Simulation summary

When NH2NH adsorbed on the Mo (321) facet is calculated with rev-vdW-DF2, the shortest N–Mo bond length between adsorbate and surface is 2.17 Å, the intramolecular N–H bond length of the adsorbed species is 1.03 Å and the d_N–N of the adsorbed species is 1.46 Å. We ran r²SCAN on yttrium at an interstitial site (Y_i) in diamond cubic Si (Fd-3m) (spin-polarized, total moment 2 μB at charge state +1 and 3 μB at charge state 0) (remark: the spin is unsure) and found that its total mass-weighted distortion ΔQ (+1/0) is 0.73 amu^½ Å and its peak atomic displacement for the +1/0 charge-state pair is 0.04 Å. We ran r2SCAN on r2SCAN+rVV10 geometries on a substrate-free HfO2 film with a thickness of 8 cation layers, cut parallel to the (011) plane of the polar Pca21 crystal (ε_biaxial = +1.5%, bare slab, polar axis ∥ [001]) (remark: not checked against measurements; includes the effect of the field from its faces' net charge; it may have no barrier to the lower form; only metastable) and found that its surface excess energy per unit area, averaged over both sides and referenced to the equally strained crystal is 1.823 J m-2 and its energy above the unstrained bulk P21/c phase is 617.8 meV per cation. When interstitial N2 in a-InGaZnO4 (q = 0, N2 molecule with no N–metal bonds) is calculated with r²SCAN (remark: a learned potential made the glass), the internuclear separation of the bonded N–N pair is 1.093 Å, the highest defect-mode frequency in the harmonic, fixed-host approximation is 2400 1/cm and the Bader charge averaged over those N atoms is -0.03 e. When intact adsorbed SiMe3(NMe2) on hydroxylated monoclinic ZrO2(-111), with 4.5 bridging OH per nm² (coverage 0.75 per nm²) is calculated with r2SCAN on r2SCAN+rVV10 geometries (remark: a bond of the surface opens), the ΔE_vac (adsorbate-covered minus adsorbate-free surface) is -0.35 eV. We ran r²SCAN on a complex of substitutional magnesium on the gallium site and hydrogen at an interstitial site (Mg_Ga–H_i) in beta-Ga2O3 (charge 0, at a 6-fold site of Ga, C1 symmetry, local vibrational mode: the 2nd highest of 2, a bend or wag of H across its bond to O) and found that its harmonic wavenumber ν̃ is 1141 1/cm, its harmonic vibrational frequency of the deuterated defect (H → D) is 836 1/cm and its ω_harm (¹⁶O→¹⁸O, one O at 0.98 Å from defect H) is 1139 1/cm. When the gas-phase reaction Si(OtBu)4 → Si(OH)(OtBu)3 + Me2C=CH2 is calculated with PBE0-D3(BJ), the absolute wavenumber of the transition state's imaginary normal mode is 1362 1/cm, the r‡(C···H), breaking is 1.245 Å, the r‡(O···C), breaking is 2.216 Å and the O···H separation in the TS structure for the nascent bond is 1.430 Å. We ran r2SCAN-D4//ωB97X-D3(BJ) on the gas-phase dissociative electron attachment e⁻ + CoCp(PH3) → Co(PH3)⁻ (rearranged) + Cp (remark: not checked against measurements) and found that its thermochemical reaction threshold ΔE(0 K) is 2.88 eV. We ran transition-state theory on rev-vdW-DF2//r2SCAN+rVV10 (no better than guessing on published processes) on the initial uptake of HfCl4 after the inhibitor (dimethylamino)trimethylsilane (100 Pa; a full layer wherever it stays) on Si(100)-(2×1), with one H on each dimer atom versus amorphous SiO2 with 4.1 OH per nm² (precursor at 10 Pa) (remark: this method missed its lab check on sticking probabilities; first steps on ideal surfaces, not a film's selectivity; one patch of a glass that a learned potential made; the limits are for a further step that takes 1 s or no time; the slab has a lower form; this approach missed its lab check on selectivity; uptake on SiO2 may be too high) and found that its lower bound of the common logarithm of the H-terminated Si to SiO2 uptake-rate ratio at T = 150 °C is -3.3, its lower bound of the common logarithm of the H-terminated Si to SiO2 uptake-rate ratio at T = 250 °C is -2.5, its upper bound of log₁₀ of the uptake rate on hydrogen-terminated silicon relative to SiO2 at 150 °C is 3.0 and its upper bound of log₁₀ of the uptake rate on hydrogen-terminated silicon relative to SiO2 at 250 °C is 2.5. We ran r2SCAN+rVV10 on the band of the skeletal bend at N bonded to two C and Hf (mixed with the skeletal bend at Hf bonded to five N; 3 modes per cell) at the reacting site after the step N-H* + Hf(NEtMe)4 → N-Hf(NEtMe)3* + HNEtMe on β-Si3N4(0001) covered with NH2 (6.0 nm⁻²) and NH (6.0 nm⁻²) (computational cell 1.5 nm² in area) (remark: the product may have lower forms) and found that its contribution of the assigned motion to the band is 38 %. When substitutional gallium on the silicon site (Ga_Si) in Si2CN4 (Aea2) (Δμ_i = 0 for all elements, relative to the elemental phases) is calculated with HSE (remark: not checked against measurements), the defect formation enthalpy with the Fermi energy at midgap is 1.97 eV, the equilibrium charge state for a mid-gap Fermi level is -1 e, the defect formation energy of the 0 charge state for E_F at the valence band edge is 4.25 eV and the defect formation energy of the -1 charge state for E_F at the valence band edge is 4.87 eV. We ran r2SCAN molecular dynamics on the recoil ejection of O from the surface of initially bare TiN(100), then modified (N replaced by O: 8.4 per nm²) (PKA: O with 5 O–Ti bonds to the surface, depth from topmost atom: 0.18 Å, E_PKA = 9.712 eV, direction: outward normal, cell: 0.71 nm², temperature: 0 K, one trajectory) and found that its backward pull on the O atom 5.03 fs into the trajectory is 1.63 eV/Å, its backward pull on the O atom 10.28 fs into the trajectory is 3.12 eV/Å, its backward pull on the O atom 15.07 fs into the trajectory is 3.78 eV/Å, its backward pull on the O atom 21.73 fs into the trajectory is 3.78 eV/Å, its backward pull on the O atom 29.98 fs into the trajectory is 2.16 eV/Å and its backward pull on the O atom 38.29 fs into the trajectory is 1.24 eV/Å. We ran LAK ΔSCF on r2SCAN geometries on an In atom (with a share of the trapped electrons; neighbours O at 2.14, 2.15, 2.21 and 2.41 Å; nearest metal Ga at 2.67 Å; 1.85 Å from the defect) at an O vacancy holding one H (charge -1; as H on metal; the missing O was bonded to 2 In and 1 Ga; nearest metals Ga at 1.6 Å, In at 1.9 Å, In at 2.3 Å, In at 3.2 Å and Zn at 3.3 Å) in amorphous In-Ga-Zn-O (In:Ga:Zn = 1:2:1) (remark: not checked against measurements; a learned potential made the glass; metals trap two of the electrons, and in HSE06 such forms are almost never as stable as charge +1; without the cell's charged background, about 0.2 eV higher per unit of positive charge) and found that its In 3d core-level binding energy shift relative to the In average in the defect-free film is -0.28 eV. We ran CCSD(T)//PBE0-D3(BJ) on the gas-phase reaction GeH3Et → GeH3 + Et and found that its DH_298 (bond dissociation enthalpy) is 313.9 kJ/mol. We ran rev-vdW-DF2 on the band of the O-H stretch of OH bonded to two Al (the lower in wavenumber of 2 such; one mode per cell) at the reacting site before the step O-H* + O-HfCl3* → (O)2HfCl2* + HCl (earlier: HfCl4 binds at O-H and loses Cl as HCl) on hydroxylated α-Al2O3(0001), with 15.3 bridging OH per nm² (1.4 nm² cell) (remark: such values missed their lab check in r2SCAN+rVV10) and found that its band position (harmonic approximation) is 3651 1/cm. When the ionizing collision of an electron with a free NbCl4(NCO) molecule producing NbCl3(NCO) + Cl⁺ + 2e is calculated with ωB97M-V//ωB97X-D3(BJ) (remark: not checked against measurements), the thermochemical reaction threshold ΔE(0 K) is 15.82 eV.